First-principles data

When an inhibitor layer of diethyl sulfide (bound by Et2S → C2H5S* + C2H5*) on pristine Ru(0001) (0.6 molecules per nm² in a 1.57 nm² surface cell) is calculated with r²SCAN+rVV10 (remark: this form may be reached only by further steps), the work function is 4.25 eV.